SrZnAl2O5 in C2 by PBEsol → minimum optical phonon frequency ω_min at the Γ point (imaginary modes negative) 38.80 1/cm, mean clamped-ion dielectric constant 3.636, mean long-wavelength refractive index 1.907
Mg2In2Br5Cl in I4/mmm by GAM → heat of formation -1.11 eV atom⁻¹
ordered AlAs0.4Sb0.6 in I-4m2, biaxially strained by -1% in the (001) plane by r2SCAN → strain energy per atom 1.688 meV/atom, mean in-plane stress σ_∥ (positive = tensile) -1.022 GPa
KNaMg2Ge4O10F2 in C2/m, in the KNaMg2Si4O10F2 lattice by PBEsol (remark: without LO-TO splitting) → top zone-centre optical mode 911 1/cm
TiV2Si6 in C222 by PBEsol → B_0 176 GPa
GaAl2As3 in I-4m2, -2% strain applied along the [001] axis by PET-MAD-S 1.6 (machine-learned potential) → strain energy per atom 1.990 meV/atom, axial stress under uniaxial loading (tensile positive) -1.370 GPa
NaZnAsO4 in I-4 by HSE12s → calculated lowest direct bandgap 5.629 eV
Ag2CuSiS4 in I-4 by r2SCAN (remark: doubtful) → ρ(300 K) 178.3 μΩ cm
MoVSi2 in P2/m, in the TiVSi2 lattice by LDA → density of states within about 0.2 eV of the Fermi energy 0.761 states/eV per atom, Fermi-surface average of v_F 5.007 10⁵ m/s
In3Ga2P3Sb2 in R3m, +3% strain applied along the [1-100] axis by PBEsol0+SOC → volume 26.5 Å³ per atom
Cs3La3TeS5 in Cm by r2SCAN+D3(BJ)-ATM (remark: doubtful: it includes the strain energy of another functional's geometry) → enthalpy of mixing ΔH_mix from the R3m end members CsLaTe2 and CsLaS2 15.71 meV/atom
ordered HgS0.75Se0.25 in Pmn2_1 by HSE06 → heat of formation -0.26 eV atom⁻¹
AlN in F-43m, uniaxially strained by +4.5% along [001], zero transverse strain by GW (G0W0@HSE06) → calculated band gap 5.14 eV; vs experimental value: unstrained AlN (zincblende, F-43m): band gap = 5.34 eV
TaAu in P4/mmm by r2SCAN (remark: without LO-TO splitting) → top zone-centre optical mode 149 1/cm
tetragonal YC2 in I4/mmm by r2SCAN → heat of formation -0.45 eV atom⁻¹; vs experimental value: formation enthalpy = -26 kcal/mol (298.15 K)
TaPt2S3Te3 in Cm by HSE06+D3(BJ) → heat of formation -0.54 eV atom⁻¹